{"formula": "wurtzite ZnS", "sg": "P63mc", "case": "(11-20) surface, 7.7 Å film", "xc": "LDA", "computed band gap Eg [eV]": 2.46, "experiment": "bulk ZnS (2H, P63mc): band gap 3.91 eV (2 K, gap at Gamma)"}
{"formula": "GeSi4C", "sg": "Cm", "case": "(010) surface, 3.6 Å film", "xc": "PBEsol", "computed band gap Eg [eV]": 0.83}